* tetragonal CuAl₂ (211)/tetragonal La₂Pd₂O₅ (110): r2SCAN+rVV10 minimum distance across the interface d_min 1.80 Å, interface dipole potential 1.72 eV
* orthorhombic ZrSi (010)/rock-salt NiO (100): r2SCAN+rVV10 minimum distance across the interface d_min 1.77 Å, interface dipole potential 0.49 eV
* L12 VRh₃ (110)/cubic BaF₂ (111): r2SCAN+rVV10 minimum distance across the interface d_min 1.92 Å, interface dipole potential 1.60 eV
* I4/mmm MoSi2(001) on 4H SiC(10-10): r2SCAN+rVV10 minimum distance across the interface d_min 1.95 Å, interface dipole potential -0.10 eV
* I4/m Ti5Te4(100) on Ibam SiS2(110): r2SCAN+rVV10 minimum distance across the interface d_min 2.65 Å, interface dipole potential 0.20 eV
* δ-Ni₂Si (001)/orthorhombic Sr₂Si (100): r2SCAN+rVV10 minimum distance across the interface d_min 2.33 Å, interface dipole potential 2.73 eV
* hexagonal AuSn (0001)/cubic K₂SiF₆ (111): r2SCAN+rVV10 minimum distance across the interface d_min 3.08 Å, interface dipole potential 0.80 eV
* hexagonal WB₂ (101̄2)/β-Ba₂TiO₄ (001): r2SCAN+rVV10 minimum distance across the interface d_min 1.99 Å, interface dipole potential 2.47 eV
* cubic HfRu (110)/cubic La₂Hf₂O₇ (110): r2SCAN+rVV10 minimum distance across the interface d_min 2.14 Å, interface dipole potential 1.90 eV
* trigonal Sc₂C (0001)/rhombohedral NaErS₂ (101̄4): r2SCAN+rVV10 minimum distance across the interface d_min 2.64 Å, interface dipole potential 1.47 eV
* hexagonal Ta₂AlC (0001)/SnSe (111) (Cmcm): r2SCAN+rVV10 minimum distance across the interface d_min 2.56 Å, interface dipole potential 0.62 eV
* trigonal Ag₂F (011̄1)/tetragonal AgGaSe₂ (101): r2SCAN+rVV10 minimum distance across the interface d_min 1.86 Å, interface dipole potential -0.25 eV
* fcc Pt (111)/monoclinic Y₂SiO₅ (111̄): r2SCAN+rVV10 minimum distance across the interface d_min 2.05 Å, interface dipole potential 1.70 eV
* P4mm BaTiO3(100) on P-4m2 InGaSb2(001) [zincblende (100)]: r2SCAN+rVV10 minimum distance across the interface d_min 1.97 Å
* tetragonal TaP (103)/C-type Lu₂O₃ (110): r2SCAN+rVV10 minimum distance across the interface d_min 2.03 Å, interface dipole potential 2.43 eV
* orthorhombic MoP₂ (010)/rhombohedral KYS₂ (0001): r2SCAN+rVV10 minimum distance across the interface d_min 3.14 Å, interface dipole potential 2.80 eV
* hexagonal Ru (0001)/hexagonal GaS (0001): r2SCAN+rVV10 minimum distance across the interface d_min 2.39 Å, interface dipole potential 0.67 eV
* orthorhombic CuTe (001)/tetragonal Cu₂ZnGeS₄ (103): r2SCAN+rVV10 minimum distance across the interface d_min 2.63 Å, interface dipole potential -0.53 eV
* rhombohedral As (0001)/hexagonal InGaO₃ (0001): r2SCAN+rVV10 minimum distance across the interface d_min 2.93 Å, interface dipole potential 0.19 eV
* tetragonal Ni₃P (110)/tetragonal PbTiO₃ (100): r2SCAN+rVV10 minimum distance across the interface d_min 1.95 Å, interface dipole potential 0.62 eV
* cubic ScSb (100)/rhombohedral B₆P (101̄1): r2SCAN+rVV10 minimum distance across the interface d_min 2.33 Å, interface dipole potential -1.32 eV
* orthorhombic Nb₂B₃ (010)/orthorhombic KO (010): r2SCAN+rVV10 minimum distance across the interface d_min 1.99 Å, interface dipole potential 1.37 eV
* P-3m1 PdTe2(0001) on R3m InSe(0001): r2SCAN+rVV10 minimum distance across the interface d_min 3.75 Å, interface dipole potential 0.11 eV
* L12 VIr₃ (110)/rhombohedral RbErO₂ (101̄4): r2SCAN+rVV10 minimum distance across the interface d_min 2.11 Å, interface dipole potential 3.62 eV